Computed values

With ωB97X-D3(BJ), we obtain for the protolytic elimination of HBr from TaBr₅ + N₂H₄ to form Ta(NH₂NH)Br₄ in the gas phase a molar entropy of the transition structure for elementary step 2 of 2 on the singlet PES relative to the separated reactants (298 K, 1 bar) of -166.1 J/(mol K) and a zero-point energy contribution to the transition-state enthalpy relative to the separated reactants (singlet pathway, step 2 of 2) of -8.0 kJ mol⁻¹.
With r²SCAN-D4//ωB97X-D3(BJ), we obtain for electron-induced heterolytic cleavage of gas-phase Sb(NH₂) into the Sb cation and the NH₂ anion (remark: not checked against measurements; a ground state's spin is unsure; an atom's spin-orbit lowering may be too small) a thermochemical threshold at 0 K of 10.63 eV.
Calculations on the gas-phase reaction Al(iPr-amd)Cl2 → AlCl2 + iPr-amd (iPr-amd: N,N'-diisopropylacetamidinate) with ωB97M-V//PBE0-D3(BJ) in PySCF (remark: not checked against measurements) yield a reaction enthalpy Δ_rH at T = 298 K of 535.5 kJ mol⁻¹.
Calculations on the reaction TiI4 → TiI3* + I* on clean TiN(100) (1.16 nm² surface unit cell, gas-phase pressure of 10 Pa) with transition-state theory on rev-vdW-DF2//r²SCAN+rVV10 (remark: this method missed its lab check on sticking probabilities; the product can fall back, so it assumes a further step that takes 1 s) yield a log10 of the net rate per site in s⁻¹ at 150 °C, for this reaction in the absence of competing ones of -7.6, a log10 of the net rate per site in s⁻¹ at 250 °C, for this reaction in the absence of competing ones of -6.0, a log10 of the net rate per site in s⁻¹ at 350 °C, for this reaction in the absence of competing ones of -4.9 and a log10 of the net rate per site in s⁻¹ at 450 °C, for this reaction in the absence of competing ones of -4.1.